Calculated properties

compound; space group; case; method; remark; result
the reaction SiCl3I* → SiCl3* + I* on Si-terminated Mo5Si3(110); -; -; harmonic transition-state theory on rev-vdW-DF2; this method missed its lab check on barriers; "lg(k_fwd/s⁻¹) at 200 °C 10.6; lg(k_fwd/s⁻¹) at 300 °C 10.9; lg(k_fwd/s⁻¹) at 400 °C 11.2; base-10 logarithm of the per-site reverse rate constant in s⁻¹ at 300 °C and unit coverages -5.1; log10 of the reactive sticking probability at 300 °C -0.5"
(Mg, Ti)-codoped w-AlN with Mg on 16.7% and Ti on 16.7% of cation sites; -; (0001) film at +1% biaxial strain, one quasi-random Al32Mg8Ti8N48 cell, uniform polarization reversal through the layered hexagonal structure; DFT-r2SCAN; "the same calculation in r2SCAN+rVV10 missed its lab check; real films switch at far lower fields"; "intrinsic coercive field from the maximum slope of the switching path, forward 20.5 MV/cm; theoretical intrinsic coercivity from the steepest slope of the polarization-reversal path, backward 20.0 MV/cm"
cubic Sc2O3; Ia-3; oxygen vacancy, net spin 0 μB at charge +2 and 1 μB at charge +1; DFT-HSE06; such energies were too low in their lab check; "vertical luminescence energy for conduction-band electron capture, initial defect charge +2 1.13 eV; E_opt (vertical), electron photoionization to the conduction band from charge +1 3.40 eV; photon energy of vertical emission on hole capture at charge +1, if radiative 2.30 eV; vertical photoionization energy for hole emission from charge state +2 4.58 eV"
4H-SiC (space group P6₃mc) in which V replaces 6.25% of the Si atoms (3.0×10²¹ cm⁻³); -; periodic array of neutral dopants, site beside 4 C (quasi-cubic), at the undoped r2SCAN lattice, no spin-orbit coupling; TASK on r2SCAN geometries; not checked against measurements; "VBM energy of the doped crystal relative to the pristine VBM, after alignment at the host cores -0.147 eV; spectral weight retained by the valence band edge 83 %; VBM weight on V 1.1 %; minority-minus-majority spin splitting of the valence band maximum (VBM) -0.001 eV; doping-induced conduction band edge shift (aligned at the host cores) -0.051 eV; spectral weight retained by the conduction band edge 82 %"
the reaction CH3CH(CH3)OH* → CH3CH(CH2)OH* + H* on Mo(110) precovered with 5.3 Br per nm²; -; 1.12 nm² cell; rev-vdW-DF2; this method missed its lab check on clean surfaces' barriers; ΔΔE_TS (covered − clean, each vs. gas phase) 0.46 eV
monoclinic HfO2; P21/c; Nb on Hf's site next to Zr on Hf's site, charge -1, spin 1, about C1 symmetry, nucleus: O with 3 Hf at 2.13 to 2.21 Å and 1 Nb at 2.22 Å, 2.22 Å from the atom with the most spin; r2SCAN on HSE06 geometries; -; "nuclear quadrupole coupling constant of ¹⁷O -0.70 MHz; site spin magnetisation (Voronoi-cell integration) 0.063 electrons"
SiO2 layer on Si(001) (model no. 3); -; Si dangling bond (backed by three Si, a centre of the Pb family) with Al in place of the Si near the interface, 0.9 Å into the Si from interface 1; DFT-HSE06; "one site in one model; a hybrid's energy for a metal is a doubtful reference; not checked against measurements"; passivation reaction energy (negative if exothermic) exchanging atoms with fcc Al and Si (Fermi level at mid-gap of Si) 0.02 eV
hexagonal La2O3, clean (0001) surface; -; etch step CH3F(g) → CH3 (on 1 O) + F (on 3 La), with the surface's La-O formed (CH3F breaking its C-F bond), 1.20 nm² cell; r2SCAN+rVV10; -; Δμ⊥ per cell (initial surface → adsorbed products, outward positive) 0.07 e Å
germanium vacancy close to the Ge(001)/Al2O3 interface; -; 4.7 Å into the Ge from interface 1, the upper (001) face of Ge against Al2O3, at a site bonded to 4 Ge; DFT-HSE06; "one site in one model; a metastable level; not converged with the cell's size; this method missed its lab check"; "ε_vert(0→-1) − EV(Ge) 0.16 eV; ionic relaxation energy in charge state -1 after a vertical transition from charge state 0 0.10 eV; ε_vert(-1→0) − EV(Ge) -0.03 eV; ionic relaxation energy in charge state 0 after a vertical transition from charge state -1 0.09 eV; mass-weighted displacement ΔQ between charge states 0 and -1 3.4 amu^½ Å"
reaction Ni(Me-amd)2* → Ni(Me-amd)* + Me-amd* on Al/Ni-terminated NiAl(110) precovered with 7.3 CH3 per nm²; -; 1.64 nm² cell, Me-amd: N,N'-dimethylacetamidinate; harmonic transition-state theory on rev-vdW-DF2; "this method missed its lab check on clean surfaces' barriers; any barrier to entering the layer is left out; may be too fast, as any rise to the separated fragments isn't counted"; log10 of the unblocked reaction probability per gas-surface encounter at 300 °C (no blocking by the layer) -3.6
α-cristobalite SiO2(101) surface with 4.9 single silanol groups per nm²; -; "band of the Si-O stretch of O bonded to Mg and Si (the lower in wavenumber of 2 such; one mode per cell) at the reacting site before the step Mg-O-H* + Hf(NMe2)4 → Mg-O-Hf(NMe2)3* + HNMe2 (earlier: MgCp2 binds at O-H and loses Cp as CpH, then H2O replaces the grafted group's Cp with OH, releasing CpH), 1.6 nm² cell"; DFT-PBEsol; "such values missed their lab check in r2SCAN+rVV10; other bonds also changed, which the equation doesn't show"; harmonic wavenumber 1028 cm-1
a single Pd adatom on 4H-SiC(0001), with one H on each top Si atom; -; -; r2SCAN+rVV10; -; "nearest-neighbor H distance at the saddle point of the minimum-barrier hop 1.69 Å; vertical distance above the clean surface's outermost atom at the saddle of the minimum-barrier hop 0.42 Å; q_Bader(TS), lowest-barrier hop -0.16 e; magnitude of the adatom's Hirshfeld spin moment at the transition state of the lowest-barrier hop 0.00 μB"
Ni(dmap)2 adsorbed on Ni/Si-terminated NiSi(010) (axes b < a < c); -; dmap: 1-dimethylamino-2-propoxide; RPBE//rev-vdW-DF2; "the same calculation in rev-vdW-DF2 missed its lab check on binding energies; some starts fell apart, so it may be short-lived; may include a sideways shift of the top layer, which this method favours"; "Gibbs free energy change on adsorption (harmonic) at 200 °C and 10 Pa -0.22 eV; Gibbs free energy change on adsorption (harmonic) at 300 °C and 10 Pa 0.06 eV; Gibbs free energy change on adsorption (harmonic) at 400 °C and 10 Pa 0.33 eV"
the reaction Rh(hfac)(CO)2(g) + 5/4 HCHO(g) → Rh(s) + 2 CF3CHO(g) + 1/2 C2H2(g) + 13/4 CO(g) + 1/4 H2(g); -; hfac: hexafluoroacetylacetonate; ωB97M(2) with measured sublimation enthalpies; the same calculation in ωB97M-V missed its lab check; 298 K reaction enthalpy 2.44 eV
gaseous Se(NHMe)(NEtMe); -; name: (ethylmethylamido)(methylamido)selenium; binary-encounter-Bethe (BEB) theory on G0W0 levels//ωB97X-D3(BJ); this method missed its lab check; peak electron-impact total ionization cross section (TICS) 21.7 Å²
bare rutile TiO2(110); -; ordered monolayer of the amine C6H7N (R-NH2 → RNH2*, R = phenyl); BEEF-vdW on rev-vdW-DF2 geometries; "not checked against measurements; sensitive to the slab's thickness; a small difference, which magnifies errors"; ΔE per added molecule (2.61 → 3.49 molecules/nm², ΔE < 0 favorable) -0.5 eV